First-principles data

Within G0W0@ωB97X-D3(BJ)//ωB97X-D3(BJ), gaseous Al(acac)2 (name: bis(acetylacetonato)aluminium) (remark: not checked against measurements) is found to have a binding energy of occupied level 43 (counted from the highest, with levels of like energy grouped) of 29.9 eV, a binding energy of occupied level 44 (counted from the highest, with levels of like energy grouped) of 30.3 eV and a binding energy of occupied level 45 (counted from the highest, with levels of like energy grouped) of 32.8 eV.